formula & symmetry & system & functional & remark & result \\
\hline
AgAlGe2O6 & C2/c & Si on Al's site, in equilibrium with the phases into which the crystal would decompose & r2SCAN with HSE06 band edges & further charges may be stable & E$_{f}$(q = +1, E$_{F}$ = E$_{VBM}$) -0.79 eV \\
Cu$_{2}$CdGeSe$_{2}$S$_{2}$ & No. 5 & - & DFT-r2SCAN & - & rms displacement of Cu along the a axis at 298 K 0.132 Å; square root of the b-axis mean-square displacement of Cu at 298 K 0.131 Å; rms vibrational amplitude of copper in the c direction at 298 K 0.132 Å; rms displacement of Cd along the a axis at 298 K 0.132 Å; square root of the b-axis mean-square displacement of Cd at 298 K 0.121 Å; rms vibrational amplitude of cadmium in the c direction at 298 K 0.120 Å \\
Sr$_{2}$Pt$_{2}$Bi$_{3}$ & No. 12 & - & r2SCAN+rVV10 & - & electric field gradient (EFG) V$_{zz}$ at platinum nuclei -5.09 ×10²¹ V/m²; quadrupole asymmetry parameter for platinum 0.53 \\
CaC$_{6}$ & No. 194 & - & DFT-r2SCAN & - & luminous transmittance T$_{lum}$ for a 10 nm thin film 64 % \\
Ca5Zn2N & Pnma & - & DFT-r2SCAN & - & electric field gradient (EFG) V$_{zz}$ at nitrogen nuclei 0.44 ×10²¹ V/m²; quadrupole asymmetry parameter for nitrogen 0.44; magnitude of C$_{Q}$(N) 0.216 MHz; highest NQR transition frequency for N 0.186 MHz \\
tungstyl chloride & No. 26 & F$_{\mathrm{O}}$, 2a position, fractional coordinates 0, 0.49, 0.48, equilibrated with the crystal's decomposition phases & r2SCAN+rVV10 with HSE06 band edges & further charges may be stable; Its formation energy is below zero at every Fermi level, so either the crystal takes up this defect in bulk, or a competing phase that would limit it isn't listed & formation energy for E$_{F}$ in the middle of the band gap -0.91 eV \\
Y$_{2}$Co$_{2}$Zn & No. 15 & - & DFT-r2SCAN & - & magnon bandwidth W 431 meV; largest spin-wave velocity 54 km s⁻¹; spin-wave velocity along the slowest direction 32 km s⁻¹ \\
YCo$_{3}$Ni$_{2}$ & No. 191 & - & r2SCAN with spin–orbit coupling & - & Y orbital moment for magnetization along the c axis -0.014 μ_B; Y orbital moment for magnetization along the a axis -0.018 μ_B \\
TiTaMnFe & No. 99 & - & r2SCAN with spin–orbit coupling & - & μ$_{orb}$ of Mn (spins ∥ [110]) -0.002 μ_B; μ$_{orb}$ of Fe (spins ∥ [110]) 0.013 μ_B \\
Pd$_{5}$AuH$_{4}$ & No. 12 & recoil-free γ-ray resonance absorption by gold-197 & DFT-r2SCAN & - & Au quadrupole splitting -0.07 mm/s \\
TlAgMnCl$_{4}$ & No. 11 & - & r2SCAN with spin–orbit coupling & - & Mn orbital moment for magnetization along the a axis 0.005 μ_B; orbital moment μ$_{L}$ of Mn for b-axis magnetisation 0.006 μ_B \\
Ba3MgRuIrO9 & P-3m1 & 193Ir Mössbauer spectrum & DFT-r2SCAN & - & Ir quadrupole splitting -2.15 mm/s; electric field gradient (EFG) V$_{zz}$ at iridium nuclei -13.7 ×10²¹ V/m²; quadrupole asymmetry parameter for iridium 0.28 \\
strontium molybdenum trioxide & No. 2 & - & r2SCAN+U shifted to the HSE06 gap & - & direct-transition absorption coefficient α(589 nm) 27 per μm \\
BaPt3Au2 & P6/mmm & - & DFT-r2SCAN & - & lowest principal unscreened plasma frequency 3.56 eV \\
Ni$_{3}$Rh$_{2}$Pt$_{4}$ & No. 12 & - & r2SCAN with spin–orbit coupling & - & orbital moment μ$_{L}$ of Rh for b-axis magnetisation 0.053 μ_B; Rh orbital magnetic moment (spin quantization axis along [1 0 −0.07]) 0.047 μ_B \\
TaNb$_{4}$Ir$_{5}$ & No. 123 & - & DFT-r2SCAN & - & electric field gradient (EFG) V$_{zz}$ at tantalum nuclei 0.57 ×10²¹ V/m²; magnitude of C$_{Q}$(Ta) 43.7 MHz; highest NQR transition frequency for Ta 9.37 MHz \\